crystal, system, theory, remark, binding energy before reaction (negative if bound) [eV], energy of the separated products relative to the separated reactants [eV], "energy change from the separated reactants to the separated products, at the energetically preferred site found [eV]", "reaction energy from separated reactants to adsorbed products, before desorption [eV]", desorption energy of the gaseous product [eV]
amorphous SiO2 surface with an OH density of 4.1 nm⁻², "reaction O-H* + SiH2(NHtBu)2 → O-SiH2(NHtBu)* + tBuNH2 (first ligand exchange), periodic surface cell, 1.45 nm²", r²SCAN+rVV10, not checked against measurements; one patch of a glass that a learned potential made, -1.23, -0.90, -1.37, -1.44, 0.54